Computed values

c-elemental silicon, pair made of a substitutional platinum impurity and an interstitial fluorine atom, charge +1, atom: Si with 1 F at 1.63 Å and 3 Si at 2.33 Å, 1.6 Å from the defect
functional: PBEsol ΔSCF on r2SCAN geometries
remark: such values missed their lab check; one k-point can split like atoms by about 0.3 eV; the frozen core may make Si's shifts 10 to 20% too large
ΔE_B(Si 2p) relative to the perfect crystal: 1.03 eV

single gas-phase pair of neutral Li and Tl atoms, lowest electronic state found, head-on collision, by centre-of-mass energy
functional: scalar-relativistic PBE0
remark: not checked against measurements; lacks spin-orbit coupling, which matters here
distance of closest approach at 1 eV: 1.928 Å
distance of closest approach at 3 eV: 1.680 Å
distance of closest approach at 10 eV: 1.360 Å
distance of closest approach at 30 eV: 1.073 Å
distance of closest approach at 100 eV: 0.790 Å